First-principles data

Q: What does DD-PBE0 on HSE06 geometries give for a substitutional scandium impurity at the aluminum site paired with a nitrogen vacancy defect in wurtzite aluminium nitride in No. 186 (charge 0, spin 1/2, about Cs symmetry, nucleus: Al with 4 N at 1.86 to 1.90 Å, 3.26 Å from the atom with the most spin, mean of 2 alike) (remark: the isotropic part lacks core polarization)?
A: The isotropic ²⁷Al hyperfine coupling a is 9.57 MHz and the axial ²⁷Al hyperfine coupling b (A∥ = a + 2b) is 0.80 MHz.

Task: estimate the PBEsol on HSE06 geometries result for a substitutional calcium impurity at the aluminum site paired with a substitutional nitrogen impurity at the oxygen site in alpha-aluminium oxide in No. 167 (charge -1, spin 1/2, about C1 symmetry, nucleus: Al with 1 N at 1.86 Å and 5 O at 1.87 to 2.01 Å, 1.86 Å from the atom with the most spin) (remark: the isotropic part lacks core polarization).
Answer: isotropic ²⁷Al hyperfine coupling a -32.0 MHz and axial ²⁷Al hyperfine coupling b (A∥ = a + 2b) 0.84 MHz